DD-PBE0 on HSE06 geometries gives a Mn substitutional on Ga paired with a Sc substitutional on Ga in hexagonal GaN (charge 0, spin 2, about Cs symmetry, nucleus: Sc with 4 N at 2.05 to 2.09 Å, part of the defect, 3.17 Å from the atom with the most spin) (remark: transition-metal guests' couplings missed their lab check) an isotropic ⁴⁵Sc hyperfine coupling a of 0.79 MHz and an axial ⁴⁵Sc hyperfine coupling b (A∥ = a + 2b) of 0.56 MHz.